- rocksalt titanium nitride, under biaxial strain of -0.75% in the (001) plane: LDA (remark: without LO-TO splitting) highest optical phonon frequency at Γ 579 cm^-1
- Ni3Pb2Se2 shandite, under biaxial strain of +0.75% in the (10-10) plane: MACE-MPA-0 (machine-learned potential) E(ε) − E(0) 0.488 meV atom⁻¹, avg. in-plane stress (+ = tension) 0.533 GPa
- Ba2ZrTiO6 (space group P4/mmm, tetragonal), under an applied pressure of 8 GPa: rev-vdW-DF2 V/N 13 Å³/atom
- NbReS4, 2D form: PBE E_vac − E_CBM 4.5 eV
- manganese(II) oxide (space group I-4m2, tetragonal), under biaxial strain of +0.75% in the (001) plane: rigid-ion Morse (force field) avg. in-plane stress (+ = tension) -0.365 GPa
- zinc-blende GaAs (space group F-43m), -1.2% biaxial strain in the (110) plane: bond-order (force field) E(ε) − E(0) 3.060 meV atom⁻¹, avg. in-plane stress (+ = tension) -1.815 GPa
- LaOCl (space group P4/nmm): PBEsol lowest zone-center optical phonon frequency (negative if imaginary) 114.5 cm^-1, direction-averaged optical dielectric constant 4.455, zero-frequency electronic refractive index (directional average) 2.111, ne − no -0.051
- InHfN2F (space group P-6m2, hexagonal): PBE hole effective mass (harmonic mean over directions) 0.132 m_e
- Al3As2Sb (space group I-4m2, tetragonal): PBE elastic stiffness constant C13 44.05 GPa, elastic stiffness constant C33 91.96 GPa, elastic stiffness constant C44 44.46 GPa, Hill-averaged Poisson ratio 0.256, Vickers hardness (empirical model) 5.327 GPa, isotropic aggregate VP 5.312 km s⁻¹
- Ruddlesden-Popper Sr2ZrO4 (space group I4/mmm), -2.4% uniaxial strain along [001]: rigid-ion Morse (force field) V/N 16 Å³/atom
- Li6F5Br (space group P2/m, monoclinic), under an applied pressure of 4 GPa: PBE effective mass of electrons 0.80 m_e
- HZO (space group I41/a, tetragonal): PBE V/N 11 Å³/atom
- La2NiO4 (space group Fmmm), -1.2% biaxial strain in the (110) plane: PBEsol largest atomic spin magnetic moment 1.161 Bohr magnetons, E(ε) − E(0) 2.932 meV atom⁻¹, avg. in-plane stress (+ = tension) -2.896 GPa; vs measured: unstrained La2NiO4 (phase not stated): ordered moment = 1.68 μB (for Ni, neutron diffraction)
- Sc2InN3 (space group P-3m1, trigonal), under biaxial strain of +1% in the (10-10) plane: r²SCAN (remark: without LO-TO splitting) highest optical phonon frequency at Γ 639 cm^-1
- Ta2PdS6, sheet, +0.8% biaxial strain in its plane: r²SCAN E_vac − EF 5.6 eV
- Ni4GeSi (space group Pmmn, orthorhombic), uniaxial strain ∥ [010]: +1.6%: MACE-MPA-0 (machine-learned potential) E(ε) − E(0) 2.240 meV atom⁻¹, axial stress under uniaxial loading (tensile positive) 3.836 GPa